When a shorted FeCAP made of (001)-oriented Pca21 HfO2 and Mo(110) electrodes (8 cation planes thick, bcc Mo strained to fit the film, abrupt single-domain model, polarization counted from cubic fluorite, with 1/2 O removed and 1/2 N added for each outermost cation at its top interface, polarized away from the top interface) is calculated with r2SCAN+rVV10 (remark: not checked against measurements), the out-of-plane polarization P_z of the film's central structure, evaluated at zero field with cubic fluorite as the reference is 56.6 μC/cm2, the electric displacement field at the center of the film is 57.3 μC/cm2, the out-of-plane strain at the film centre with respect to bulk constrained to the same in-plane lattice is -0.2 % and the avg. out-of-plane polar cation–anion offset (bulk) is 0.29 angstrom.
We ran r2SCAN+rVV10 on a shorted capacitor of polar (Pca21) ZrO2 (001) between W(110) electrodes (8 cation planes thick, bcc W strained to fit the film, abrupt single-domain model, polarization counted from cubic fluorite, with 1/2 O added and 1/2 H added for each outermost cation at its top interface, polarized toward the top interface) (remark: not checked against measurements) and found that its out-of-plane polarization P_z of the film's central structure, evaluated at zero field with cubic fluorite as the reference is 51.1 μC/cm2, its electric displacement field at the center of the film is 50.5 μC/cm2, its out-of-plane strain at the film centre with respect to bulk constrained to the same in-plane lattice is 0.0 % and its avg. out-of-plane polar cation–anion offset (bulk) is 0.29 angstrom.